{"formula": "free pair of neutral aluminum and iron atoms", "case": "pair energy minus the sum of the isolated-atom energies, lowest state found", "xc": "scalar-relativistic MP2", "remark": "not checked against measurements", "interaction energy (0.15 Å apart) [eV]": 11428.0, "interaction energy (0.2 Å apart) [eV]": 6528.0, "interaction energy (0.25 Å apart) [eV]": 4156.5, "interaction energy (0.3 Å apart) [eV]": 2761.9, "interaction energy (0.35 Å apart) [eV]": 1858.7, "interaction energy (0.4 Å apart) [eV]": 1291.1}
{"formula": "LaPtGe", "sg": "I41md, no. 109", "case": "relaxed using the r2SCAN functional", "xc": "PBEsol + Boltzmann transport with a constant mean free path", "remark": "the same calculation in r2SCAN missed its lab check", "apparent carrier density from the size of the mean Hall coefficient at 295 K [×10²² cm⁻³]": 2.99, "Hall mobility at 295 K per nm of mean free path [cm²/(V s)]": 0.937}